Simulation summary

When Ir2AuZn3 in P4/mmm is calculated with DFT-HSE06 (remark: doubtful: it includes the strain energy of another functional's geometry), the energy of formation is -0.27 eV/atom. We ran DFT-HSE06 on tetragonal Ba1 Cs1 F1 Te1 in #129 and found that its energy of formation is -2.25 eV/atom.